Computed values

Task: estimate the HSE06 on r2SCAN geometries result for an In atom (neighbours O at 2.06, 2.09, 2.18, 2.20 and 2.23 Å; nearest metal Zn at 2.95 Å; 6.76 Å from the defect) at an O vacancy holding one H (charge 0; as H on metal; the missing O was bonded to 1 In, 1 Ga and 1 Zn; nearest metals In at 1.7 Å, Zn at 2.2 Å, Zn at 3.2 Å, In at 3.4 Å and Ga at 3.4 Å) in low-density a-InGaZnO4 (ρ = 4.75 g/cm³) (remark: not checked against measurements; a learned potential made the glass; this method's Ga and In couplings were 30 to 70% too small in two measured radicals; the isotropic part lacks core polarization; this form is never the stable one in HSE06).
Answer: a_iso(¹¹⁵In) 20.6 MHz, smallest-magnitude principal value of the ¹¹⁵In hyperfine tensor 20.4 MHz, second-strongest principal hyperfine coupling to the indium-115 nucleus 20.5 MHz and ¹¹⁵In A-tensor principal value (largest by absolute value) 20.9 MHz

Task: estimate the r2SCAN+rVV10 result for BCl3/chlorinated m-HfO2(-111) with 2.3 terminal + 6.9 bridging Cl nm⁻² (coverage 0.76 × 10¹⁴ cm⁻², molecular state).
Answer: deformation energy of the surface 0.00 eV, E(adsorbate in adsorbed geometry) − E(relaxed free adsorbate) 0.00 eV, interaction energy of the strained adsorbate and surface in the distortion/interaction analysis -0.35 eV, nonlocal dispersion contribution to the adsorption energy -0.24 eV, adsorption-induced change in zero-point energy 0.01 eV and ω_max of the adsorbate (harmonic) 956 cm-1